Calculated properties

wurtzite-structure GaN containing 8.33 at.% magnesium and 8.33 at.% hafnium relative to total cations ((0001) film at -2% biaxial strain, one quasi-random Ga40Mg4Hf4N48 cell, uniform polarization reversal through the layered hexagonal structure) was studied in r²SCAN (remark: the same calculation in r2SCAN+rVV10 missed its lab check; real films switch at far lower fields), where its E<sub>c</sub> (intrinsic, max. path slope, forward) equals 42.4 MV/cm and its intrinsic coercive field from the maximum slope of the switching path, backward equals 42.3 MV/cm. polar orthorhombic (Pca21) Hf0.25Zr0.75O2 with Ga on 6.25% of the cation sites and compensating vacancies on 1.56% of the O sites (stress-free, one quasi-random Zr23Hf7Ga2O63 cell, uniform polarization reversal with the polar and spacer layers swapping roles) was studied in PBEsol (remark: the same calculation in r2SCAN+rVV10 missed its lab check; real films switch at far lower fields), where its E<sub>c</sub> (intrinsic, max. path slope, forward) equals 6.2 MV/cm and its intrinsic coercive field from the maximum slope of the switching path, backward equals 4.7 MV/cm. polar orthorhombic HfO<sub>2</sub> (space group 29) with cation-site Sc at 6.25% and compensating O vacancies on 1.56% of the O sublattice ((111) film at +3% biaxial strain, one quasi-random Hf30Sc2O63 cell, uniform polarization reversal with the polar and spacer layers swapping roles) was studied in r2SCAN+rVV10 (remark: this method missed its lab check; real films switch at far lower fields), where its E<sub>c</sub> (intrinsic, max. path slope, forward) equals 12.1 MV/cm and its intrinsic coercive field from the maximum slope of the switching path, backward equals 12.3 MV/cm. Ge-alloyed polar Pca2₁ Hf<sub>0.25</sub>Zr<sub>0.75</sub>O<sub>2</sub> with Ge on 3.12% of cation sites (stress-free, one quasi-random Zr24Hf7GeO64 cell, uniform polarization reversal with the polar and spacer layers swapping roles) was studied in PBEsol (remark: the same calculation in r2SCAN+rVV10 missed its lab check; another path to the same state is lower; real films switch at far lower fields), where its E<sub>c</sub> (intrinsic, max. path slope, forward) equals 14.0 MV/cm and its intrinsic coercive field from the maximum slope of the switching path, backward equals 14.3 MV/cm. wurtzite Al<sub>0.67</sub>Sc<sub>0.33</sub>N carrying Zn on the cation sublattice at 2.08% site occupancy and O on the anion sublattice at 2.08% site occupancy (stress-free, one quasi-random Al31Sc16ZnN47O cell, uniform polarization reversal through the layered hexagonal structure) was studied in r²SCAN (remark: the same calculation in r2SCAN+rVV10 missed its lab check; real films switch at far lower fields), where its E<sub>c</sub> (intrinsic, max. path slope, forward) equals 12.7 MV/cm and its intrinsic coercive field from the maximum slope of the switching path, backward equals 12.3 MV/cm. polar orthorhombic ZrO<sub>2</sub> (space group 29) with cation-site Er at 6.25% and compensating O vacancies on 1.56% of the O sublattice ((001) film at 0% biaxial strain, one quasi-random Zr30Er2O63 cell, uniform polarization reversal with the polar and spacer layers swapping roles) was studied in r2SCAN+rVV10 (remark: this method missed its lab check; real films switch at far lower fields), where its E<sub>c</sub> (intrinsic, max. path slope, forward) equals 7.5 MV/cm and its intrinsic coercive field from the maximum slope of the switching path, backward equals 5.8 MV/cm. Within r2SCAN+rVV10, polar orthorhombic HfO<sub>2</sub> (space group Pca2_1) with 3.12% of the cations replaced by Sr and 3.12% by W (stress-free, one quasi-random Hf30SrWO64 cell, uniform polarization reversal through the tetragonal structure) (remark: this method missed its lab check; probably an upper bound; the tetragonal structure is distorted; real films switch at far lower fields) is found to have an E<sub>c</sub> (intrinsic, max. path slope, forward) of 13.0 MV/cm and an intrinsic coercive field from the maximum slope of the switching path, backward of 15.2 MV/cm. Within PBEsol, polar orthorhombic (Pca21) HfO2 with Al on 12.5% of the cation sites and compensating vacancies on 3.12% of the O sites ((001) film at -2% biaxial strain, one quasi-random Hf28Al4O62 cell, uniform polarization reversal with oxygen crossing the cation planes, through Pbcm) (remark: the same calculation in r2SCAN+rVV10 missed its lab check; a more distorted form of the stress-free polar phase is lower; real films switch at far lower fields) is found to have an E<sub>c</sub> (intrinsic, max. path slope, forward) of 17.1 MV/cm and an intrinsic coercive field from the maximum slope of the switching path, backward of 17.6 MV/cm. wurtzite-structure GaN containing 4.17 at.% lithium and 4.17 at.% tantalum relative to total cations (stress-free, one quasi-random Ga44Li2Ta2N48 cell, uniform polarization reversal through the layered hexagonal structure) was studied in r²SCAN (remark: the same calculation in r2SCAN+rVV10 missed its lab check; real films switch at far lower fields), where its E<sub>c</sub> (intrinsic, max. path slope, forward) equals 33.0 MV/cm and its intrinsic coercive field from the maximum slope of the switching path, backward equals 31.4 MV/cm. Within PBEsol, Ca-doped wurtzite Zn<sub>0.67</sub>Mg<sub>0.33</sub>O with Ca on 16.7% of cation sites (stress-free, one quasi-random Zn24Mg16Ca8O48 cell, uniform polarization reversal through the layered hexagonal structure) (remark: the same calculation in r2SCAN+rVV10 missed its lab check; probably an upper bound; real films switch at far lower fields) is found to have an E<sub>c</sub> (intrinsic, max. path slope, forward) of 7.4 MV/cm and an intrinsic coercive field from the maximum slope of the switching path, backward of 8.0 MV/cm. wurtzite-structure GaN containing 8.33 at.% beryllium and 8.33 at.% tin relative to total cations (stress-free, one quasi-random Ga40Be4Sn4N48 cell, uniform polarization reversal through the layered hexagonal structure) was studied in r2SCAN+rVV10 (remark: this method missed its lab check; real films switch at far lower fields), where its E<sub>c</sub> (intrinsic, max. path slope, forward) equals 33.6 MV/cm and its intrinsic coercive field from the maximum slope of the switching path, backward equals 33.5 MV/cm. polar orthorhombic HfO<sub>2</sub> (space group Pca2_1) with 12.5% of the cations replaced by Al and 6.25% by W (stress-free, one quasi-random Hf26Al4W2O64 cell, uniform polarization reversal through the tetragonal structure) was studied in r2SCAN+rVV10 (remark: this method missed its lab check; the path passes a structure below both polar states; probably an upper bound; the tetragonal structure is distorted; real films switch at far lower fields), where its E<sub>c</sub> (intrinsic, max. path slope, forward) equals 15.5 MV/cm and its intrinsic coercive field from the maximum slope of the switching path, backward equals 21.7 MV/cm. Within LDA, polar orthorhombic (Pca21) Hf0.5Zr0.5O2 with Ca on 6.25% of the cation sites and compensating vacancies on 3.12% of the O sites ((001) film at 0% biaxial strain, one quasi-random Hf15Zr15Ca2O62 cell, uniform polarization reversal with the polar and spacer layers swapping roles) (remark: the same calculation in r2SCAN+rVV10 missed its lab check; real films switch at far lower fields) is found to have an E<sub>c</sub> (intrinsic, max. path slope, forward) of 7.3 MV/cm and an intrinsic coercive field from the maximum slope of the switching path, backward of 2.9 MV/cm. wurtzite Al<sub>0.75</sub>Sc<sub>0.25</sub>N:Si with 6.25% cation-site substitution and 2.08% of cation sites vacant for charge compensation ((0001) film at -3% biaxial strain, one quasi-random Al32Sc12Si3N48 cell, uniform polarization reversal through the layered hexagonal structure) was studied in r²SCAN (remark: the same calculation in r2SCAN+rVV10 missed its lab check; real films switch at far lower fields), where its E<sub>c</sub> (intrinsic, max. path slope, forward) equals 40.0 MV/cm and its intrinsic coercive field from the maximum slope of the switching path, backward equals 40.5 MV/cm. Within r2SCAN+rVV10, polar orthorhombic HfO<sub>2</sub> (space group Pca2_1) with 9.38% of the cations replaced by Sc and 9.38% by V (stress-free, one quasi-random Hf26Sc3V3O64 cell, uniform polarization reversal with oxygen crossing the cation planes, through Pbcm) (remark: this method missed its lab check; real films switch at far lower fields) is found to have an E<sub>c</sub> (intrinsic, max. path slope, forward) of 14.4 MV/cm and an intrinsic coercive field from the maximum slope of the switching path, backward of 13.0 MV/cm. polar orthorhombic (Pca21) ZrO2 with Ba on 3.12% of the cation sites and Nb on 6.25% of the cation sites (stress-free, one quasi-random Zr29Nb2BaO64 cell, uniform polarization reversal with oxygen crossing the cation planes, through Pbcm) was studied in r2SCAN+rVV10 (remark: this method missed its lab check; real films switch at far lower fields), where its E<sub>c</sub> (intrinsic, max. path slope, forward) equals 13.3 MV/cm and its intrinsic coercive field from the maximum slope of the switching path, backward equals 14.1 MV/cm. Within r2SCAN+rVV10, wurtzite ZnS with Cd on 41.7% of the cation sites (stress-free, one quasi-random Zn28Cd20S48 cell, uniform polarization reversal through the layered hexagonal structure) (remark: this method missed its lab check; real films switch at far lower fields) is found to have an E<sub>c</sub> (intrinsic, max. path slope, forward) of 32.6 MV/cm and an intrinsic coercive field from the maximum slope of the switching path, backward of 33.0 MV/cm. La/H co-substituted polar orthorhombic Hf<sub>0.5</sub>Zr<sub>0.5</sub>O<sub>2</sub>, La at 6.25% of the cation sublattice and H at 3.12% of the anion sublattice (stress-free, one quasi-random Hf15Zr15La2O62H2 cell, uniform polarization reversal through the tetragonal structure) was studied in PBEsol (remark: the same calculation in r2SCAN+rVV10 missed its lab check; real films switch at far lower fields), where its E<sub>c</sub> (intrinsic, max. path slope, forward) equals 13.0 MV/cm and its intrinsic coercive field from the maximum slope of the switching path, backward equals 7.9 MV/cm. ferroelectric orthorhombic ZrO<sub>2</sub> (space group Pca21) with 3.12% of the anion sites occupied by N and 3.12% by F (stress-free, Zr32O60N2F2 cell, uniform polarization reversal with oxygen crossing the cation planes, through Pbcm) was studied in PBEsol (remark: the same calculation in r2SCAN+rVV10 missed its lab check; real films switch at far lower fields), where its E<sub>c</sub> (intrinsic, max. path slope, forward) equals 14.9 MV/cm and its intrinsic coercive field from the maximum slope of the switching path, backward equals 14.4 MV/cm. polar orthorhombic (Pca21) ZrO2 with Ce on 12.5% of the cation sites ((001) film at 0% biaxial strain, one quasi-random Zr28Ce4O64 cell, uniform polarization reversal with oxygen crossing the cation planes, through Pbcm) was studied in r²SCAN (remark: the same calculation in r2SCAN+rVV10 missed its lab check; real films switch at far lower fields), where its E<sub>c</sub> (intrinsic, max. path slope, forward) equals 13.7 MV/cm and its intrinsic coercive field from the maximum slope of the switching path, backward equals 13.7 MV/cm. Within r²SCAN, polar orthorhombic (Pca21) Hf0.25Zr0.75O2 with Y on 6.25% of the cation sites and compensating vacancies on 1.56% of the O sites (stress-free, one quasi-random Zr23Hf7Y2O63 cell, uniform polarization reversal through the tetragonal structure) (remark: the same calculation in r2SCAN+rVV10 missed its lab check; real films switch at far lower fields) is found to have an E<sub>c</sub> (intrinsic, max. path slope, forward) of 8.7 MV/cm and an intrinsic coercive field from the maximum slope of the switching path, backward of 6.9 MV/cm. Within r²SCAN, wurtzite AlN:Zr with 6.25% cation-site substitution and 2.08% of cation sites vacant for charge compensation ((0001) film at +2% biaxial strain, one quasi-random Al44Zr3N48 cell, uniform polarization reversal through the layered hexagonal structure) (remark: the same calculation in r2SCAN+rVV10 missed its lab check; real films switch at far lower fields) is found to have an E<sub>c</sub> (intrinsic, max. path slope, forward) of 22.7 MV/cm and an intrinsic coercive field from the maximum slope of the switching path, backward of 22.7 MV/cm. wurtzite Al<sub>0.75</sub>Sc<sub>0.25</sub>N carrying Hf on the cation sublattice at 2.08% site occupancy and C on the anion sublattice at 2.08% site occupancy (stress-free, one quasi-random Al35Sc12HfCN47 cell, uniform polarization reversal through the layered hexagonal structure) was studied in r²SCAN (remark: the same calculation in r2SCAN+rVV10 missed its lab check; real films switch at far lower fields), where its E<sub>c</sub> (intrinsic, max. path slope, forward) equals 16.4 MV/cm and its intrinsic coercive field from the maximum slope of the switching path, backward equals 16.9 MV/cm. polar orthorhombic (Pca21) Hf0.5Zr0.5O2 with Ba on 3.12% of the cation sites and compensating vacancies on 1.56% of the O sites ((001) film at 0% biaxial strain, one quasi-random Zr16Hf15BaO63 cell, uniform polarization reversal through the tetragonal structure) was studied in r2SCAN+rVV10 (remark: this method missed its lab check; the tetragonal structure is no minimum here, so the path may pass by others; real films switch at far lower fields), where its E<sub>c</sub> (intrinsic, max. path slope, forward) equals 12.6 MV/cm and its intrinsic coercive field from the maximum slope of the switching path, backward equals 5.5 MV/cm.